InGaZnO4 quenched into the amorphous state at 3 K ps⁻¹, O atom (bonded to 1 In, 1 Ga and 1 Zn; 3.00 Å from the defect) at an O vacancy holding one H (charge -1; as H on metal; the missing O was bonded to 2 Ga and 2 Zn; nearest metals Zn at 1.3 Å, Zn at 1.6 Å, Ga at 2.3 Å, In at 2.8 Å and Ga at 3.2 Å) by r2SCAN (remark: not checked against measurements; a learned potential made the glass; it may ionize in a larger cell; metals trap two of the electrons, and in HSE06 such forms are almost never as stable as charge +1; without the cell's charged background, about 0.2 eV higher per unit of positive charge; with the core hole its sign may differ) => initial-state chemical shift of the O 1s binding energy from its mean in the defect-free film -0.59 eV, initial-state O 1s core-level shift (CLS) from the same atom's binding energy in the pristine structure -0.29 eV